Calculated properties

With HSE, we obtain for chlorargyrite (AgCl) an isotropic modulus of rigidity of 8.20 GPa, a polycrystalline Young's modulus E of 23.1 GPa, an aggregate Poisson's ratio of 0.407, an elastic stiffness constant C11 of 53.9 GPa, an elastic stiffness constant C12 of 35.4 GPa and an elastic stiffness constant C13 of 35.4 GPa. In the lab, it shows a shear modulus of 8.1 GPa (rocksalt), a Young's modulus of 20 GPa, a Poisson's ratio of 0.41 (cerargyrite), a C11 of 59.85 GPa (NaCl type, single crystal, 300 K, adiabatic) and a C12 of 36.2 GPa (single crystal, 293 K, ultrasonic).
With OFR2, we obtain for β1-Ni₃Si an isotropic modulus of rigidity of 117 GPa, a polycrystalline Young's modulus E of 303 GPa, an aggregate Poisson's ratio of 0.291, an elastic stiffness constant C11 of 353 GPa, an elastic stiffness constant C12 of 186 GPa and an elastic stiffness constant C13 of 186 GPa. In the lab, it shows a Young's modulus of 139.3 GPa.
With vdW-DF-cx, we obtain for K₂Ca(CO₃)₂ [R3̄m] an isotropic modulus of rigidity of 22.4 GPa, a polycrystalline Young's modulus E of 58.1 GPa, an aggregate Poisson's ratio of 0.298, an elastic stiffness constant C11 of 121 GPa, an elastic stiffness constant C12 of 37.3 GPa and an elastic stiffness constant C13 of 27.8 GPa.
With optB86b-vdW, we obtain for CuSe3Br [Pmna] an isotropic modulus of rigidity of 13.0 GPa, a polycrystalline Young's modulus E of 32.8 GPa, an aggregate Poisson's ratio of 0.265, an elastic stiffness constant C11 of 74.1 GPa, an elastic stiffness constant C12 of 12.1 GPa and an elastic stiffness constant C13 of 23.1 GPa.